With r2SCAN, we obtain for ZnY$_{5}$ (P4/mmm) a plasma frequency of 2.59 eV, a √⟨v_F²⟩ of 3.03 ×10⁵ m/s, a ρ·λ of 23.1 ×10⁻¹⁶ Ω m², a ħω_p,min of 0.81 eV, a largest intraband plasma frequency of 3.12 eV and a resistivity–mean free path product along the best axis of 16.0 ×10⁻¹⁶ Ω m².
Calculations on the 119Sn Mössbauer spectrum of PtAuSn4 (P4/mmm) with r2SCAN yield a Sn Mössbauer isomer shift with respect to CaSnO$_{3}$ or SnO$_{2}$ of 2.39 mm/s, a Sn quadrupole splitting of -0.45 mm/s, a principal EFG component V$_{zz}$ at the Sn site of 4.91 ×10²¹ V/m² and a quadrupole asymmetry parameter for tin of 0.82.
With r2SCAN, we obtain for CuRhLaSi$_{2}$ (I$\bar{4}$m2) a (ρλ)_max (worst transport axis) of 14.0 ×10⁻¹⁶ Ω m².
Calculations on PuAc$_{2}$Rb$_{3}$S$_{6}$ (C2/m) with r²SCAN+rVV10 shifted to the HSE06 gap yield a photon energy hν at the 1 per micron onset of direct absorption of 3.78 eV, a calculated excess of the optical onset over the energy gap of 0.77 eV, a photon energy hν at the 10 per micron onset of direct absorption of 4.65 eV, a direct-transition absorption coefficient α(589 nm) of 0.00 per μm and an ideal solar cell efficiency η (thickness L = 0.5 μm, direct absorption) of 0.7 %.